Calculated properties

1. rhombohedral MgCoF6 (space group R-3, rhombohedral): HSEsol maximum local magnetic moment 3.52 μ_B, saturation magnetisation μ_0M_s 0.00 T, min(E_non-FM) − EFM -2 meV per magnetic atom